{"compound": "reaction NH* + O* → OH* + N* on Mo/N-terminated β-Mo2N(001)", "method": "r2SCAN+rVV10//rev-vdW-DF2", "remark": "not checked against measurements", "reaction energy (each species adsorbed separately) [eV]": 0.25}
{"compound": "polar orthorhombic (Pca21) HfO2 with Sn on 6.25% of the cation sites and uncompensated vacancies on 3.12% of the O sites", "system": "stress-free, one quasi-random Hf30Sn2O62 cell, uniform polarization reversal with the polar and spacer layers swapping roles", "method": "DFT-r2SCAN", "remark": "not checked against measurements", "energy of the reversed state relative to the start, with the dopants left in place [meV per formula unit]": 41.2, "spontaneous polarization (half the charge switched along c) [μC/cm²]": 46.3}